Computed values

Within optB86b-vdW, hexagonal HgP2 (No. 194) is found to have a cell volume per atom of 22.7 Å^3/atom.